Calculated properties

Q: What does rev-vdW-DF2 give for HCO on the Si/Ti-terminated C54 TiSi2(131) surface (a < b < c setting)?
A: The shortest bond from adsorbate C to surface Si is 1.91 Å, the shortest bond from adsorbate C to surface Ti is 2.16 Å, the shortest bond from adsorbate H to surface Ti is 2.07 Å, the shortest bond from adsorbate O to surface Ti is 1.91 Å, the C-H bond length within the adsorbate is 1.14 Å and the C-O bond length within the adsorbate is 1.35 Å.

Q: What does rev-vdW-DF2 give for CH3C(CH)OH adsorbed on Ni/Si-terminated NiSi(111)?
A: The shortest bond from adsorbate C to surface Si is 1.94 Å, the C-H bond length within the adsorbate is 1.10 Å, the longest C-C bond length within the adsorbate is 1.54 Å, the C-O bond length within the adsorbate is 1.48 Å and the O-H bond length within the adsorbate is 0.98 Å.

Task: estimate the rev-vdW-DF2 result for CH2OH on the Mo/Si-terminated (110) surface of tetragonal MoSi2.
Answer: shortest bond from adsorbate C to surface Si 1.97 Å, shortest bond from adsorbate O to surface Mo 2.32 Å, C-H bond length within the adsorbate 1.10 Å, C-O bond length within the adsorbate 1.48 Å and O-H bond length within the adsorbate 0.98 Å

Q: What does rev-vdW-DF2 give for CHCCH on the Si-terminated (111) surface of CoSi2?
A: The shortest bond from adsorbate C to surface Si is 1.85 Å, the shortest bond from adsorbate C to surface Co is 2.11 Å, the longest C-H bond length within the adsorbate is 1.10 Å and the longest C-C bond length within the adsorbate is 1.36 Å.

Q: What does rev-vdW-DF2 give for CH3CCH3 adsorbed on Si-terminated NiSi2(111)?
A: The shortest bond from adsorbate C to surface Si is 1.83 Å, the shortest bond from adsorbate C to surface Ni is 2.32 Å, the longest C-H bond length within the adsorbate is 1.11 Å and the C-C bond length within the adsorbate is 1.51 Å.